First-principles data

DFT-PBEsol run on CoIn₁₂Ni [I4/mmm], +1.5% biaxial strain in the (110) plane finished: near-Fermi-level density of states (DOS, window half-width ≈ 0.4 eV) = 0.565 states/eV per atom, mean in-plane stress σ∥ (positive = tensile) = 0.900 GPa
DFT-r2SCAN run on Ni₁₂Si₃Sn [P4/mmm] finished: near-Fermi-level density of states (DOS, window half-width ≈ 0.4 eV) = 0.615 states/eV per atom
DFT-r2SCAN run on zeta phase FeZn₁₃, +1.2% biaxial strain in the (001) plane finished: near-Fermi-level density of states (DOS, window half-width ≈ 0.4 eV) = 0.270 states/eV per atom, mean in-plane stress σ∥ (positive = tensile) = 2.115 GPa
DFT-r2SCAN run on Y2LuZn6Al6 [Fmmm] finished: near-Fermi-level density of states (DOS, window half-width ≈ 0.4 eV) = 0.249 states/eV per atom, G_Hill = 58.78 GPa, E_Hill = 144.9 GPa, Poisson's ratio (Hill) = 0.233, longitudinal wave speed cL in a polycrystal = 5.491 km s⁻¹, transverse elastic wave velocity in the polycrystal = 3.241 km s⁻¹
DFT-PBEsol run on C₄MoSi₂Ta [P3m1], P3m1 order with 20% unlike pairs finished: near-Fermi-level density of states (DOS, window half-width ≈ 0.4 eV) = 0.386 states/eV per atom
SOGGA run on Zr2FeNi9 [P4/mmm] finished: near-Fermi-level density of states (DOS, window half-width ≈ 0.4 eV) = 0.543 states/eV per atom, spin polarization P close to the Fermi level = -24.59 %, largest single-site spin moment (m_max) = 3.044 μ_B
BEEF-vdW run on FeCoPd4Ni10 [C2/m], -1% uniaxial strain along [010] finished: near-Fermi-level density of states (DOS, window half-width ≈ 0.4 eV) = 1.218 states/eV per atom, spin polarization P close to the Fermi level = -57.45 %, largest single-site spin moment (m_max) = 2.739 μ_B
DFT (LDA) run on NTi [F4̄3m] finished: near-Fermi-level density of states (DOS, window half-width ≈ 0.4 eV) = 0.483 states/eV per atom